First-principles data

| compound | space group | system | method | remark | result |
|---|---|---|---|---|---|
| gaseous BCl2(NHMe) | - | name: dichloro(methylamino)borane | CCSD(T)//ωB97X-D3(BJ) | not checked against measurements; the ion is at best metastable | first VDE of the corresponding monoanion 0.66 eV |
| amorphous Si₃N₄ surface with 4.3 NH₂ and 4.3 NH groups per nm² | - | N atom (bonded to 2 C and Zr, and to Si of the surface) of intact adsorbed ZrCp(NMe2)3, coverage 0.86 per nm² | r²SCAN+rVV10 | one small patch, and a learned potential made the glass; the surface is metastable, as it has a lower form; partly dissociated, with a bond stretched by over 18%; a bond of the surface opens | shortest N–C bond 1.47 Å; longest N–C bond length 1.48 Å; nitrogen–zirconium bond length 2.53 Å; bond length between adsorbate N and surface Si 1.81 Å; vertical position with respect to the top non-H surface atom prior to adsorption 0.3 Å |
| alpha-Zr | P63/mmc | r2SCAN structure | r²SCAN+SOC + Boltzmann transport with a constant mean free path | not checked against measurements | transverse ordinary magnetoresistance Δρ/ρ_0 (three-axis mean, B × mean free path = 100 T·nm) 1.1 %; transverse ordinary magnetoresistance Δρ/ρ_0 (three-axis mean, B × mean free path = 1000 T·nm) 30 %; ordinary (orbital) longitudinal magnetoresistance averaged over three axes at a field–mean-free-path product of 100 T nm 0.21 %; ordinary (orbital) longitudinal magnetoresistance averaged over three axes at a field–mean-free-path product of 1000 T nm 5.4 % |
| amorphous Al2O3 with 7.2 OH per nm² | - | reaction O-H* + Mo(MeCp)(CO)2(NO) → O-Mo(CO)2(NO)* + MeCpH (Mo(MeCp)(CO)2(NO) = dicarbonyl(methylcyclopentadienyl)(nitrosyl)molybdenum) at a full inhibitor layer of (dimethylamino)trimethylsilane (bound by SiMe3(NMe2) + H* → SiC3H9* + C2H7N; 2.7 per nm²), 1.11 nm² cell, gas at 10 Pa | transition-state theory on HSE06-D3(BJ)//r²SCAN+rVV10 | not checked against measurements; from a constrained structure, not a true saddle; one patch of a glass that a learned potential made; the slab has a lower form; with estimated vibrations | E_a(from adsorbed state, 250 °C) in the Arrhenius rate law 2.65 eV; log10 of the first-order rate constant for reaction of the adsorbed species, in s⁻¹, at 250 °C -13.8; decadic logarithm of the reverse reaction rate constant, k in s⁻¹, at 250 °C 13.0; base-10 logarithm of the reactive sticking coefficient, 250 °C -25.0 |
| TiN(111) terminated by a full O overlayer where the next N plane would sit, with one H per three O | - | H2 adsorbed, 0.93 nm² cell, gas at 10 Pa | transition-state theory on rev-vdW-DF2//r²SCAN+rVV10 | not checked against measurements | log₁₀ of the equilibrium fractional surface coverage of the undissociated molecule at 250 °C, reactions excluded -7.6 |
| zinc-blende BP | F4̄3m | O-on-P substitution (OP), with the pure elements as reservoirs | r²SCAN with HSE06 band edges | not checked against measurements | defect formation enthalpy with the Fermi energy at midgap 1.18 eV; stable charge state q at midgap E_F 0.00 e |
| S-loss channel forming WOS⁻ in DEA to gaseous WOS₂ | - | - | r²SCAN-D4//ωB97X-D3(BJ) | not checked against measurements | minimum energy thermochemically required for the reaction at 0 K 2.61 eV |
| oxygen vacancy in amorphous gallium–zinc oxide (Ga:Zn atomic ratio 2:1) | - | Fermi level at the conduction band minimum, against ½O2 | DFT-r2SCAN | a learned potential made the glass; not checked against measurements | std. dev. over samples of the combined lowest formation energy and long-range migration barrier, charge +2 0.13 eV |